DFT results

Within r2SCAN on HSE06 geometries, germanium on a lattice site paired with a cobalt interstitial defect in diamond cubic Si (#227) (charge +1, spin 1, about C2v symmetry, nucleus: Si with 4 Si at 2.35 to 2.36 Å, 4.52 Å from the atom with the most spin, mean of 4 alike) (remark: the isotropic part lacks core polarization) is found to have a ²⁹Si a_iso of -4.29 MHz and a b(²⁹Si) (A∥ = a + 2b) of -0.72 MHz.
Within r2SCAN molecular dynamics, one impact of a neutral 15 eV Ar atom on fluorinated (1̄11)-oriented surface of monoclinic-phase HfO₂ with fluorine at 18.3 atoms per square nanometre (incident along the normal, on a line that passes 1.14 Å from F 1.0 Å above the top and 1.30 Å from Hf 0.5 Å below the top, slab at 0 K, depths below the host's highest atom, negative above it) (remark: the total energy wasn't well conserved; one trajectory, not a mean) is found to have a net potential-energy increase ΔEp after 82.1 fs of 9.40 eV, a net potential-energy increase ΔEp after 127.1 fs of 6.55 eV, a net potential-energy increase ΔEp after 145.1 fs of 5.99 eV, a net potential-energy increase ΔEp after 163.1 fs of 5.61 eV, a net potential-energy increase ΔEp after 199.1 fs of 6.43 eV and a net potential-energy increase ΔEp after 241.1 fs of 5.11 eV.
a threefold-coordinated N with a dangling bond (bonded to three Ga) near Si₃N₄/GaN interfaces on polar GaN faces (1.0 Å into the GaN from interface 2, the N face, (000-1), of GaN against Si3N4, total charge 0, reaction: among the atoms of N• + H2, a step that breaks N-Si and forms N-H and Si-N) was studied in RPBE (remark: one path at one site in one model; a more direct path may be much lower; not checked against measurements), where its ΔETS vs. DB⁰ + H₂(g) equals 1.09 eV.
Within r2SCAN+rVV10, CoCp(CO)2 adsorbed on β-Si3N4(0001) with 6.0 F and 6.0 NH per nm² (coverage 0.67 per nm², intact) (remark: not checked against measurements) is found to have an E_ads (negative for stable adsorption) of -0.66 eV.
Within DFT-r2SCAN, P at the coincidence interface of Rh(111) with Ti-terminated TiN(111) (substituting for Rh 1.0 Å from the interface plane, one solute atom per 1.00 nm², matched at 16:13 surface cells, rotated by 13.9°, TiN strained by -0.4% and -0.4%) (remark: not checked against measurements; an idealized interface, with no sites tried inside the TiN) is found to have an energy change on moving the solute from a substitutional site in bulk Rh to the segregation site of -0.14 eV.
Within optB88-vdW//rev-vdW-DF2, HI on Mo(110) (remark: the same calculation in rev-vdW-DF2 missed its lab check; some starts fell apart, so it may be short-lived) is found to have an adsorption energy (negative values indicate binding) of -0.89 eV.
the aqueous equilibrium [Ni(H2O)6]²⁺ + C6H5O3⁻ ⇌ [Ni(C6H5O3)(H2O)4]⁺ + 2 H2O (ligand, in any protonation state: maltolate) was studied in ωB97M-V/SMD//B3LYP-D4 with 12 explicit outer waters (remark: this method missed its lab check; the method's mean absolute error on like measurements is 1.8 log units), where its log10 of the stability constant at 25 °C equals 9.6 and its standard Gibbs free energy of reaction at 25 °C equals -54.9 kJ/mol.
Within transition-state theory on HSE06-D3(BJ)//r2SCAN+rVV10 (no better than guessing on published processes), the initial uptake of isopropoxodimethylaluminium with no inhibitor on Cu with native oxide, represented by Cu₂O(100) bearing 5.6 bridging OH/nm², compared to a-SiO₂ bearing 4.1 OH/nm² (precursor at 10 Pa) (remark: r2SCAN+rVV10 missed its lab check on sticking probabilities; first steps on ideal surfaces, not a film's selectivity; one patch of a glass that a learned potential made; the reference surface relaxed to a lower form; the slab has a lower form; this approach missed its lab check on selectivity; uptake on SiO2 may be too high) is found to have a base-10 logarithm of the oxidized-Cu-to-SiO₂ uptake rate ratio at 150 °C of 0.0, a base-10 logarithm of the oxidized-Cu-to-SiO₂ uptake rate ratio at 250 °C of 0.0 and a base-10 logarithm of the oxidized-Cu-to-SiO₂ uptake rate ratio at 350 °C of 0.0.
When Ru (hcp, P63/mmc) is measured, the work function is 4.52 eV (photoelectric). The (30-32) surface of Ru (P63/mmc) (unreconstructed, terrace ending in a close pair of planes, vicinal to (10-11), lowest-energy edge termination in PBEsol, whose least coordinated atom is Ru with 8 neighbours) was studied in RPBE on rescaled PBEsol geometries (remark: not checked against measurements), where its work function φ equals 4.70 eV.
Within ωB97M-V/C-PCM//B3LYP-D4, Si–O bond cleavage in Si(OH)₃-OSi(OH)₃ (a cluster model of SiO₂) by H₂O₂ in aqueous solution with the reagent's O–O bond left intact (3 further explicit waters, etchant at 1 mol/L, an alternative to the lowest path found, associative path) (remark: this method missed its lab check) is found to have a Gibbs free energy of activation ΔG‡ at 25 °C for the greatest climb from the reactants or any previously reached minimum of 89.0 kJ/mol.
Within PBE0-D3(BJ)//ωB97X-D3(BJ), the gas-phase ion-pair formation e⁻ + CrMe2 → CrMe⁺ + CH3⁻ + e⁻ (remark: not checked against measurements) is found to have a 0 K thermochemical threshold energy of 9.37 eV.
3C-SiC (F-43m) with Ge on 3.12% of the C sites (1.5×10²¹ cm⁻³) (periodic array of neutral dopants, at the undoped r2SCAN lattice, no spin-orbit coupling) was studied in LAK on r2SCAN geometries (remark: not checked against measurements), where its change in CBM energy due to doping, with the host atom cores as reference equals -0.039 eV, its remaining spectral weight at the bottom of the conduction band equals 98 % and its projection of the CBM state onto Ge equals 2.5 %.